Computed values

Q: What does PET-OMat-S (machine-learned potential) give for Zr5TiSn2 (I4/mmm) (+4.5% shear strain between [001] and [110]) (remark: without LO-TO splitting)?
A: The highest Γ-point phonon frequency is 201 cm-1.

Task: estimate the PET-OMAD-S (machine-learned potential) result for W2MoRu (Fm-3m) (constrained to the Nb2MoRu lattice) (remark: without LO-TO splitting).
Answer: highest Γ-point phonon frequency 196 cm-1

Q: What does DFT (PBEsol) give for stannite-type Cu2HgSnSe4 (remark: without LO-TO splitting)?
A: The highest Γ-point phonon frequency is 224 cm-1.

Q: What does optB88-vdW give for ScInTe3 (P2_1/m) (remark: without LO-TO splitting)?
A: The highest Γ-point phonon frequency is 243 cm-1.

Task: estimate the PET-MAD-S 1.6 (machine-learned potential) result for Be2CdSSe2 (Cmc21) (remark: without LO-TO splitting).
Answer: highest Γ-point phonon frequency 539 cm-1

Q: What does r2SCAN meta-GGA give for TaAg2In (P2/m) (remark: without LO-TO splitting)?
A: The highest Γ-point phonon frequency is 174 cm-1.

Task: estimate the DFT (PBEsol) result for NbVO5 (Ama2) ((001) plane strained biaxially by +3.6%, remaining dimensions unchanged) (remark: without LO-TO splitting).
Answer: highest Γ-point phonon frequency 998 cm-1

Task: estimate the DFT (PBEsol) result for MgZnS2 (P3m1) (uniaxially strained by +3% along [1-100]) (remark: without LO-TO splitting).
Answer: highest Γ-point phonon frequency 364 cm-1

Task: estimate the PET-OMAD-S (machine-learned potential) result for Ga3BAs2Sb2 (Pmm2) (remark: without LO-TO splitting).
Answer: highest Γ-point phonon frequency 520 cm-1

Task: estimate the SOGGA result for Mg2CuAlSe4 (I-42m) (remark: without LO-TO splitting).
Answer: highest Γ-point phonon frequency 347 cm-1

Task: estimate the DFT (PBEsol) result for KLiF2 (R-3m) (remark: without LO-TO splitting).
Answer: highest Γ-point phonon frequency 853 cm-1

Q: What does r2SCAN+D3(BJ) give for GaBr2I (P-1) (at 8 GPa) (remark: without LO-TO splitting)?
A: The highest Γ-point phonon frequency is 333 cm-1.

Task: estimate the r2SCAN+D3(BJ) result for FrKBr2 (R-3m) (constrained to the FrKCl2 lattice) (remark: without LO-TO splitting).
Answer: highest Γ-point phonon frequency 150 cm-1

Task: estimate the r2SCAN meta-GGA result for KNaBa2Br6 (R3) (+1.5% equibiaxial strain in (0001)) (remark: without LO-TO splitting).
Answer: highest Γ-point phonon frequency 130 cm-1

Q: What does PET-MAD-S 1.6 (machine-learned potential) give for LiSrSb (P4/nmm) (remark: without LO-TO splitting)?
A: The highest Γ-point phonon frequency is 352 cm-1.

Q: What does DFT (PBEsol) give for Pb2CdS2Se (Cm) (+3% equibiaxial strain in (001)) (remark: without LO-TO splitting)?
A: The highest Γ-point phonon frequency is 245 cm-1.

Q: What does PET-OMat-S (machine-learned potential) give for YIn2GaO6 (P-6m2) (remark: without LO-TO splitting)?
A: The highest Γ-point phonon frequency is 653 cm-1.

Task: estimate the PET-OMAD-S (machine-learned potential) result for K3Cu3Sb2 (R-3m) (remark: without LO-TO splitting).
Answer: highest Γ-point phonon frequency 250 cm-1

Task: estimate the r2SCAN meta-GGA result for Zr4PdHg (P4/mmm) (remark: without LO-TO splitting).
Answer: highest Γ-point phonon frequency 215 cm-1

Task: estimate the DFT (PBEsol) result for TaNbAsP (Pc) (remark: without LO-TO splitting).
Answer: highest Γ-point phonon frequency 381 cm-1

Task: estimate the PET-OMat-S (machine-learned potential) result for Ba2Ga3Si (P6/mmm) (-3% equibiaxial strain in (11-20)) (remark: without LO-TO splitting).
Answer: highest Γ-point phonon frequency 310 cm-1

Q: What does r2SCAN meta-GGA give for Al2NP (R3m) (at 7.5 GPa) (remark: without LO-TO splitting)?
A: The highest Γ-point phonon frequency is 699 cm-1.

Q: What does DFT (PBEsol) give for Sr3CaMg2 (P4/mmm) (remark: without LO-TO splitting)?
A: The highest Γ-point phonon frequency is 169 cm-1.

Q: What does PBEsol+D3(BJ)-ATM give for VPt (P4/mmm) (-1% uniaxial strain along [001]) (remark: without LO-TO splitting)?
A: The highest Γ-point phonon frequency is 251 cm-1.